RbInBiH [P3m1]
functional: rev-vdW-DF2
remark: doubtful: the gap is so narrow that the bands may be crossed or inverted
calculated band gap: 0.0 eV

WCrPt<sub>2</sub> [Cmmm]
functional: r²SCAN
remark: not the ground state
magnetic moment per atom: 0.7 μB/atom